Simulation summary

| crystal | symmetry | system | method | remark | result |
|---|---|---|---|---|---|
| Bi2Ge2S5 | P-3m1 | S on Ge's site | r²SCAN+rVV10, against HSE06's band edges | - | donor ionization energy 0.82 eV; energy of the defect's acceptor level (E_VBM = 0) 0.17 eV; depth ΔE of the deepest defect level from the closer of Ec and Ev 0.17 eV |
| Bi7Ta3O18 | P1 | Li_i center | r²SCAN, against HSE06's band edges | - | donor ionization energy 0.63 eV; energy of the defect's acceptor level (E_VBM = 0) 3.08 eV; depth ΔE of the deepest defect level from the closer of Ec and Ev 0.63 eV |
| rock-salt magnesium selenide | Fm-3m | As_Se center | r²SCAN, against HSE06's band edges | - | donor ionization energy 2.10 eV; energy of the defect's acceptor level (E_VBM = 0) 0.89 eV; depth ΔE of the deepest defect level from the closer of Ec and Ev 0.89 eV |
| LaBiO3 | R3c | Pb on La's site | r²SCAN, against HSE06's band edges | - | donor ionization energy 2.92 eV; energy of the defect's acceptor level (E_VBM = 0) 1.47 eV; depth ΔE of the deepest defect level from the closer of Ec and Ev 1.47 eV |
| CuGa3As2Te2 | P-4m2 | Li_i center | a hydrogen-like model (on r²SCAN+rVV10's band mass) | a hydrogen-like estimate | donor ionization energy 0.01 eV; depth ΔE of the deepest defect level from the closer of Ec and Ev 0.01 eV |
| alpha-quartz silica | P3221 | Ag_i center | r²SCAN, against HSE06's band edges | - | donor ionization energy 1.79 eV; depth ΔE of the deepest defect level from the closer of Ec and Ev 1.79 eV; energy of the defect's acceptor level (E_VBM = 0) 5.99 eV |
| ordered Hf0.5Ti0.5O2 | P21212 | H_i center | r²SCAN, against HSE06's band edges | - | donor ionization energy 0.67 eV; depth ΔE of the deepest defect level from the closer of Ec and Ev 0.67 eV; defect formation energy of the +1 hydrogen interstitial at the valence band edge with respect to gaseous H2 -2.38 eV |
| LaY3O6 | Ia-3 | C_i center | r²SCAN, against HSE06's band edges | - | donor ionization energy 1.74 eV; depth ΔE of the deepest defect level from the closer of Ec and Ev 2.50 eV |
| rutile SnO2 | P42/mnm | F on O's site | a hydrogen-like model (on r²SCAN's band mass) | a hydrogen-like estimate | donor ionization energy 0.03 eV; depth ΔE of the deepest defect level from the closer of Ec and Ev 0.03 eV |
| tetragonal strontium hafnate | - | Mn_Hf center | r²SCAN, against HSE06's band edges | - | donor ionization energy 4.93 eV; energy of the defect's acceptor level (E_VBM = 0) 3.01 eV; depth ΔE of the deepest defect level from the closer of Ec and Ev 2.71 eV |
| 6H-silicon carbide | - | Rh_Si center | r²SCAN, against HSE06's band edges | - | donor ionization energy 1.08 eV; energy of the defect's acceptor level (E_VBM = 0) 2.34 eV; depth ΔE of the deepest defect level from the closer of Ec and Ev 1.08 eV |
| ordered In0.25Al0.75P | P-43m | Si_P center | r²SCAN, against HSE06's band edges | - | donor ionization energy 2.22 eV; depth ΔE of the deepest defect level from the closer of Ec and Ev 0.77 eV; dopant acceptor level above the VBM 0.77 eV |